{"compound": "c-In2O3", "system": "Fe-for-In substitution (Fe_In), charge +1, spin 2, on the In site with 6 O at a mean 2.19 Å, about C2 symmetry, nucleus: In with 6 O at 2.17 to 2.21 Å, 3.36 Å from the atom with the most spin, mean of 2 alike", "method": "hybrid DFT (HSE06)", "remark": "the isotropic part lacks core polarization", "isotropic ¹¹⁵In hyperfine coupling a [MHz]": 3.34, "axial ¹¹⁵In hyperfine coupling b (A∥ = a + 2b) [MHz]": 0.58}